Simulation summary

r2SCAN meta-GGA run on Cd2Hg3Zn2Te7 [P1, No. 1], gallium at the mercury position (GaHg) (site 3 of 3), 1 out of 6 finished: lattice constant a = 4.549 Å, unit cell dimension b = 10.18 Å, c-axis lattice parameter = 11.15 Å, mean dopant-site bond length (CN = 4) = 2.734 Å, change in cell volume per atom = -0.188 %
DFT (PBEsol) run on Sr2Ca6Ir [Fm-3m], Zr substituting for Ca, 1 in 24 finished: substitutional energy = 1.15 eV
r2SCAN meta-GGA run on W2MoAl [Ama2, No. 40], iron at the molybdenum position (FeMo), 1 out of 8 finished: density of states within about 0.4 eV of the Fermi energy = 0.455 states/eV per atom
HSE06 hybrid DFT run on double perovskite Ca2ScSbO6, tin at the antimony position (SnSb), 1 out of 4 (remark: doubtful: it includes the strain energy of another functional's geometry) finished: substitutional energy = 2.79 eV